[Ba(H2O)9]²⁺ + C2H6O7P2²⁻ = [Ba(C2H6O7P2)(H2O)7] + 2 H2O (aqueous), ligand, in any protonation state: 1-hydroxyethane-1,1-diphosphonate / r²SCAN-D4/SMD//B3LYP-D4 with no outer waters (remark: the same calculation in ωB97M-V/SMD missed its lab check; the method's mean absolute error on like measurements is 10.1 log units) / decadic logarithm of the complexation constant at 25 °C 8.9
4-layer GaSe with AbbA BccB CbbC BaaB stacking, stacking sequence read from the bottom up, capital letters denote anions / DFT-LDA (remark: not checked against measurements) / van der Waals gap between the facing atomic planes of layers 1 and 2 from the bottom 3.096 Å / van der Waals gap between the facing atomic planes of layers 2 and 3 from the bottom 3.145 Å / van der Waals gap between the facing atomic planes of layers 3 and 4 from the bottom 3.097 Å
adsorbed H atom on the Al-terminated (110) surface of Al3Ti carrying 17.1 preadsorbed Al per nm², surface cell area 1.4 nm² / RPBE//rev-vdW-DF2 (remark: the same calculation in rev-vdW-DF2 missed its lab check on clean surfaces) / formation energy relative to H2(g) 0.16 eV / adsorption energy difference from the bare surface (positive if weaker) 0.15 eV
alpha-quartz germanium oxide (P3_121), Al_Ge–Vac_O, lowest-energy structure taken separately for each charge / HSE (remark: not checked against measurements) / ΔE^f (q = +1, EF = Ev, hydrostatic, ΔV/V0 = -1.5%) -43 meV / ΔE^f (q = +1, EF = Ev, hydrostatic, ΔV/V0 = +1.5%) 43 meV / ΔE_form (-2% biaxial strain, (001) plane, q = +1, EF at VBM) -132 meV / ΔE_form (-1% strain, uniaxial stress ∥ [100], q = +1, EF at VBM, most stable orientation) -92 meV / ΔE_form (+1% strain, uniaxial stress ∥ [100], q = +1, EF at VBM, most stable orientation) -60 meV
a-In–Ga–Zn–O with cation ratio In:Ga:Zn = 1:1:2, O atom (bonded to 1 In, 1 Ga and 1 Zn; 3.92 Å from the defect) at an O vacancy holding one H (charge +1; as H on metal; the missing O was bonded to 1 In and 2 Zn; nearest metals Zn at 1.9 Å, Zn at 1.9 Å, In at 2.8 Å, Ga at 3.2 Å and Ga at 3.4 Å) / LAK on r²SCAN geometries (remark: such values missed their lab check; a learned potential made the glass) / ¹⁷O quadrupole coupling constant (C_Q) 5.13 MHz
a Ga vacancy near the interface of SiO2 on the polar faces of GaN, 3.9 Å into the GaN from interface 2, the N face, (000-1), of GaN against SiO2, at a site bonded to 4 N / r²SCAN (remark: one site in one model; a metastable level in HSE06; the defect moves or rebonds away from this site; not converged with the cell's size; an unsure charge correction; the same calculation in HSE06 missed its lab check) / +3/+2 CTL relative to the GaN VBM 0.62 eV
ZrHCl3···GeH3Cl product complex formed by gas-phase ligand exchange between ZrCl4 and GeH4, singlet state / ωB97X-D3(BJ) / Zr-Cl bond length (bond that breaks during the reaction) 2.74 Å / Mayer bond order (MBO) of the Zr–Cl bond cleaved during the reaction 0.35 / Ge-H bond length (bond that breaks during the reaction) 2.83 Å / Mayer bond order (MBO) of the Ge–H bond cleaved during the reaction 0.03 / zirconium–hydrogen distance for the bond that the reaction forms 1.84 Å / bond order (Mayer) of the Zr–H bond formed on going from reactants to products 0.93
a-In–Ga–Zn–O with cation ratio In:Ga:Zn = 2:1:3, In atom (with a share of the trapped electrons; neighbours O at 2.10, 2.10 and 2.38 Å; nearest metal Zn at 2.64 Å; 1.61 Å from the defect) at an O vacancy (charge 0; the missing O was bonded to 2 In and 2 Zn; nearest metals In at 1.6 Å, Zn at 1.8 Å, In at 2.3 Å, Zn at 2.5 Å and Zn at 3.4 Å) / LAK on r²SCAN geometries (remark: such values missed their lab check, which had only other elements; a learned potential made the glass; the sign means little, as η is near 1) / quadrupole coupling constant C_Q of ¹¹⁵In -372 MHz / ηQ 0.96
BN (F-43m), C on N's site next to C on N's site, charge +1, spin 1/2, about C2v symmetry, nucleus: B with 4 N at 1.56 to 1.57 Å, 2.82 Å from the atom with the most spin / HSE (remark: in a test radical the isotropic part was over 25% off the all-electron value) / smallest-magnitude principal value of the ¹¹B hyperfine tensor -2.58 MHz / boron-11 HFC principal value (second largest in magnitude) -3.25 MHz / boron-11 HFC principal value (largest in magnitude) -4.17 MHz / core-polarization contribution to the ¹¹B isotropic hyperfine coupling constant 0.53 MHz
atomic N adsorbed on the clean ZrN(100) surface, adsorbate surface density 0.73 × 10¹⁸ m⁻² / RPBE (remark: the same calculation in r2SCAN+rVV10 missed its lab check) / adsorption energy (negative if bound) -4.26 eV / adsorption energy with respect to 1/2 N2(g) 0.81 eV
monoclinic-phase HfO2(010) capacitor with Mo(110) electrodes and 5.6 excess O atoms per nm², added N atom (bonded to 3 Hf at 2.03 to 2.09 Å; 4.5 Å into the monoclinic HfO2(010) from the electrode's outer plane) at N on O's site (4.5 Å into the monoclinic HfO2(010) from the electrode's outer plane) in a stack / r²SCAN (remark: one small model of the interface) / N Bader charge (ground state) -1.68 e / number of screening electrons drawn onto the core-hole atom in states within roughly 1 eV of the Fermi energy 0.00
amorphous Ga-Zn oxide (Ga:Zn = 5:1), Ga atom (bonded to 4 O; to 5 O without the defect; 2.08 Å from the defect) at an O vacancy (charge +2; the missing O was bonded to 2 Ga and 1 Zn; nearest metals Ga at 2.0 Å, Ga at 2.1 Å, Zn at 2.5 Å, Ga at 3.6 Å and Zn at 3.7 Å) / r²SCAN (remark: such values missed their lab check; a learned potential made the glass; the sign means little, as η is near 1) / nuclear quadrupole coupling constant C_Q of ⁷¹Ga -14.3 MHz / ηQ 0.99
the reaction chd* → cyclo[CH2CHCHCHCHCH]* + H* on Ir(111) precovered with 3.1 acac per nm², 1.61 nm² cell, acac: acetylacetonate, chd: 1,3-cyclohexadiene / RPBE//rev-vdW-DF2 (remark: the layer has a lower arrangement that the search missed; the layer rearranges into a higher form than its reference, and a lower one may exist; the search may have missed a lower arrangement of the layer; it binds differently on the clean surface; the clean surface's cell may differ in width) / transition-state energy relative to that on the clean surface, both referenced to the gas phase 3.37 eV
amorphous Al2O3 surface with F at an areal density of 7.2 atoms/nm², F atom (bonded to C; one of 6 alike) of intact adsorbed hexafluoroacetylacetone (enol), adsorbed at a surface density of 0.90 × 10¹⁴ per cm² / r²SCAN ΔSCF on r²SCAN+rVV10 geometries (remark: its lab check passed, but had no case like this; one small patch, and a learned potential made the glass; the surface is metastable, as it has a lower form) / BE(F 1s) relative to E_vac of the surface prior to adsorption (single-line experimental calibration) 694.70 eV
P at the Σ = 19 (331)[1-10] symmetric tilt boundary in face-centered cubic Cu, solute coverage 0.9 atoms/nm² / RPBE (remark: the same calculation in r2SCAN missed its lab check) / ΔE_seg of the lowest-energy segregation site vs. the most stable bulk Cu site (negative = favourable) -0.44 eV
H interstitial in amorphous In-Ga-Zn-O (In:Ga:Zn = 1:2:1), 171-atom model no. 6 / r²SCAN + transition-state theory (remark: a learned potential made the glass; the activation energy is too high, to judge by measurements) / activation energy of diffusion for the defect in the +1 charge state, 100–400 °C 0.85 eV / log10 of the diffusion prefactor in cm²/s (charge +1, 100 to 400 °C) -2.2
diamond-cubic Ge (Fd-3m), P on Ge's site next to Sb on Ge's site, net spin 1 μB at charge +1 and 0 μB at charge 0 / DD-r²SCAN (remark: one charge is never the lowest (negative U); it has rearranged away from the named sites; the pair isn't bound at some charges; from an extrapolated curve; such values missed their lab check) / Franck–Condon shift dFC in charge state +1, from the geometry of charge state 0 0.70 eV / Franck–Condon shift dFC in charge state 0, from the geometry of charge state +1 0.40 eV
amorphous InGaO_x (In/Ga = 1/1), nearest metal to an H on metal at an O vacancy holding one H (charge +1) / r²SCAN (remark: such values missed their lab check, which had only other elements; a learned potential made the glass; some sites aren't minima in HSE06; some sites include a lasting rearrangement of the glass) / mean absolute nuclear quadrupole coupling constant C_Q of indium-115 across 7 sites where that atom is indium 252 MHz / smallest absolute ¹¹⁵In quadrupole coupling constant C_Q among 7 sites where the atom is In 205 MHz / ¹¹⁵In C_Q magnitude (max. of 7 In sites) 383 MHz / site-to-site variation in the absolute ¹¹⁵In quadrupole coupling constant C_Q (1σ, 7 indium sites) 65 MHz / average absolute quadrupolar coupling constant C_Q of In-115, 3 sites bonded to 4 O and 1 H 222 MHz / average absolute quadrupolar coupling constant C_Q of In-115, 3 sites bonded to 5 O and 1 H 237 MHz
clean β-Ga2O3(010), ordered monolayer of the amine C18H39N (R-NH2 → RNH2*, R = octadecyl), coverage 2.91 molecules nm⁻², 2 per surface cell / r²SCAN+rVV10 on rev-vdW-DF2 geometries (remark: not checked against measurements; the uncoated surface has a lower, rebuilt form; includes a rearrangement of the surface) / reaction energy per molecule relative to the uncoated surface and gas-phase molecules (negative = favorable) -3.19 eV
amorphous InZnO_x (In/Zn = 1/3), Zn atom (neighbours O at 2.00, 2.02 and 2.08 Å; H at 1.62 Å; nearest metal Zn at 2.68 Å; 1.62 Å from the defect) at an O vacancy with one H 3.0 Å away (charge -1; as H on metal; the missing O was bonded to 1 In and 3 Zn; the metals nearest to the vacant site are Zn at 1.4 Å, Zn at 1.5 Å, In at 2.1 Å, Zn at 2.5 Å and Zn at 3.2 Å) / HSE06 ΔSCF on r²SCAN geometries (remark: not checked against measurements; a learned potential made the glass; it may ionize in a larger cell; metals trap two of the electrons, and in HSE06 such forms are almost never as stable as charge +1; without the cell's charged background, about 0.2 eV higher per unit of positive charge) / Zn 2p BE shift vs. mean Zn BE of the defect-free film 0.32 eV
gaseous SiH3(OiPr), name: isopropoxysilane / binary-encounter-Bethe (BEB) theory on G0W0 levels//ωB97X-D3(BJ) (remark: not checked against measurements) / electron-impact total ionization cross section (TICS) at 12 eV 0.155 Å² / electron-impact total ionization cross section (TICS) at 15 eV 1.42 Å² / electron-impact total ionization cross section (TICS) at 20 eV 4.70 Å² / electron-impact total ionization cross section (TICS) at 30 eV 9.63 Å² / electron-impact total ionization cross section (TICS) at 50 eV 13.6 Å² / electron-impact total ionization cross section (TICS) at 70 eV 14.4 Å²
hydroxylated monoclinic HfO2(-111), with 2.3 terminal OH and 2.3 bridging OH per nm², band of the bend of OH bonded to two Hf (the 4th highest in wavenumber of 4 such; one mode per cell) at the reacting site after the step O-H* + RuCp2 → O-Ru(C5H5)* + CpH, 1.3 nm² cell / r²SCAN+rVV10 (remark: not checked against measurements; the product may have lower forms) / absolute IR intensity A per cell (E-field perpendicular to the surface) 39 km/mol
amorphous In-Ga oxide (In:Ga = 1:2), O atom (bonded to 2 In and 1 Ga; 3.75 Å from the defect) at an O vacancy (charge +2; the missing O was bonded to 1 In and 2 Ga; nearest metals Ga at 2.0 Å, Ga at 2.3 Å, In at 2.5 Å, Ga at 2.9 Å and Ga at 3.1 Å) / r²SCAN (remark: not checked against measurements; a learned potential made the glass; without the cell's charged background, about 0.2 eV higher per unit of positive charge; with the core hole its sign may differ) / O 1s binding energy shift without final-state effects, relative to the O average in the defect-free film -0.16 eV / initial-state O 1s core-level binding energy shift relative to the same atom in the defect-free structure -0.03 eV
amorphous In-Ga-Zn oxide (In:Ga:Zn = 3:1:1), O atom (bonded to 4 In; 3.30 Å from the defect) at an O vacancy holding one H (charge -1; as H on metal; the missing O was bonded to 2 In and 1 Ga; nearest metals In at 2.0 Å, Ga at 2.2 Å, In at 2.3 Å, In at 3.4 Å and Ga at 3.6 Å) / r²SCAN (remark: not checked against measurements; a learned potential made the glass; metals trap two of the electrons, and in HSE06 such forms are almost never as stable as charge +1; without the cell's charged background, about 0.2 eV higher per unit of positive charge; with the core hole its sign may differ) / O 1s binding energy shift without final-state effects, relative to the O average in the defect-free film 0.75 eV / initial-state O 1s core-level binding energy shift relative to the same atom in the defect-free structure 0.04 eV